| Compound | System | Theory | Remark | W–H bond length [Å] | Shortest W–W bond length [Å] | Longest W–W bond [Å] |
|---|---|---|---|---|---|---|
| pristine W(110) | surface W atom (bonded to H and 10 W; level with the adsorbate-free surface's top heavy atom; one of 3 alike) beside reacted SiH2 (split into Si (on W) and 2 × H (on W)), coverage 0.88 per nm² | r²SCAN+rVV10 | other products may be lower | 1.89 | 2.68 | 3.17 |